{"compound": "(001) PbLa surface", "space_group": "I41/amd, tetragonal", "system": "22.1 Å thick film", "method": "LDA", "WF [eV]": 3.17}
{"compound": "TaWAs2", "space_group": "Amm2", "method": "HSE06", "remark": "doubtful: it includes the strain energy of another functional's geometry", "energy of mixing ΔE_mix (reference states: WAs and TaAs, both in space group Cmcm) [meV atom⁻¹]": 9.291}
{"compound": "Ga3AlN2As2", "space_group": "Pm", "system": "neutral N vacancy (next to 2 Al and 2 Ga), 32-atom cell, from the pure elements", "method": "HSE06", "remark": "doubtful: it includes the strain energy of another functional's geometry", "defect formation energy [eV]": 0.89}
{"compound": "Mg4Ca3Ge4", "space_group": "C2/m, monoclinic", "system": "zinc substituting for germanium (ZnGe) (6-fold site), 1 of 12 replaced", "method": "r2SCAN", "substitution energy [eV]": 1.37}
{"compound": "Os7Yb4Ge6", "space_group": "Im-3m, cubic", "method": "r²SCAN+SOC", "average DOS within approximately ±0.4 eV of the Fermi level [states/eV per atom]": 2.062}
{"compound": "TiTa2NbC4", "space_group": "P4/mmm", "system": "neutral Nb-on-Ta antisite, 32-atom cell", "method": "r2SCAN", "average outward breathing displacement of the defect's nearest neighbours [angstrom]": 0.013, "maximum host-atom displacement Δr_max [angstrom]": 0.017}
{"compound": "Pt3Cu2Al3", "space_group": "P4mm", "system": "neutral Pt-on-Al antisite (next to 6 Al, 4 Cu and 2 Pt), 32-atom cell", "method": "HSE06", "average DOS within approximately ±0.4 eV of the Fermi level [states/eV per atom]": 0.276}
{"compound": "(010) TiHf2N surface", "space_group": "Immm, orthorhombic", "system": "4.1 Å thick film", "method": "MS0", "WF [eV]": 3.26}